α-cristobalite SiO₂(101) surface with 4.9 single silanol groups per nm², band of the O-H stretch of weakly hydrogen-bonded OH bonded to Si (the higher in wavenumber of 2 such; 2 modes per cell) at the reacting site before the step O-H* + InMe3 → O-InMe2* + CH4, computational cell 1.6 nm² in area by rev-vdW-DF2 (remark: not checked against measurements) → infrared intensity per cell for polarization perpendicular to the surface 6.0 km/mol